crystal & space group & case & theory & result \\
\hline
anti-Ruddlesden-Popper Ca4Sb2O & I4/mmm & - & diffusion Monte Carlo on cohesion (with LDA's fixed nodes) & DMC cohesive energy 3.98 eV atom⁻¹ \\
Al3Ga2CuCe3 & P-62m, no. 189 & - & PBE & mass per unit volume 6.12 g/cc; signed distance to the hull of all other phases (positive above) 19 meV atom⁻¹; cohesive energy of the solid 4.03 eV atom⁻¹; electronic density of states at the Fermi level N(EF) 2.08 per eV per atom \\
MgAg2Se2 & P-42m, no. 111 & - & r²SCAN & E_form -0.55 eV atom⁻¹ \\
LaFe3(BO3)4 (lanthanum iron borate) & R32, no. 155 & - & r²SCAN & largest site-resolved magnetic moment 3.94 μ_B; net magnetization 0.00 T; ferromagnetic stabilization energy relative to the lowest competing magnetic order -29 meV per magnetic atom \\
RbLi2P & Pmmn & gap: HSE06, wavelength: 589, thickness: 500 & r2SCAN with independent particles and HSE06's gap, at long wavelengths & long-wavelength refractive index (IPA) 2.29; Δn(ω→0) in the IPA 0.106 \\
CuKSe & P6_3/mmc, no. 194 & - & r²SCAN & E_form -0.81 eV atom⁻¹ \\
ZnOs3Lu2 & P6_3/mmc, no. 194 & - & r²SCAN & E_form -0.34 eV atom⁻¹ \\
MoNb3 & Cmmm, no. 65 & - & r²SCAN & volume per atom 17.4 A^3/atom \\